1. silicon vacancy defect at the (010)-oriented surface of CrB-type YSi terminated by yttrium atoms, lowest-energy termination, no surface reconstruction: RPBE + transition-state theory with r2SCAN vibrations (remark: the same calculation in r2SCAN missed its lab check on pure metals' adatoms; uses lower magnetic states in which it wasn't relaxed; this ideal face wouldn't be stable in equilibrium) log10 D of the defect itself, not weighted by its concentration, in cm²/s at 300 °C across [001] -26.4, log10 of the surface mass-transport diffusivity δD (cm³/s) at 100 °C across [001], stoichiometric crystal -68.2, log10 of the surface mass-transport diffusivity δD (cm³/s) at 300 °C across [001], stoichiometric crystal -47.3, log10 of the surface mass-transport diffusivity δD (cm³/s) at 400 °C across [001], stoichiometric crystal -41.5
2. RhSi (Pnma), V_RhV_Si: PBEsol + transition-state theory with r2SCAN vibrations (remark: the same calculation in r2SCAN missed its lab check on diffusion in compounds; a lower path may exist) log₁₀ of the defect's own diffusivity parallel to c (cm²/s, not multiplied by defect concentration) at 300 °C -18.3
3. Cu2Al3 (P-3m1), interstitial Al: r2SCAN + transition-state theory with r2SCAN vibrations (remark: this method missed its lab check on diffusion in compounds) log10 of the defect diffusivity in the basal plane in cm²/s at 300 °C -7.2
4. the Ta vacancy on Si/Ta-terminated C40 TaSi2(11-20), ideal cut, lowest-energy termination: r2SCAN + transition-state theory with r2SCAN vibrations (remark: this method missed its lab check on pure metals' adatoms; a lower path may exist; a lower form of the defect may exist; this ideal face wouldn't be stable in equilibrium) log10 D_defect (cm²/s) at 300 °C, ∥ [001] -33.5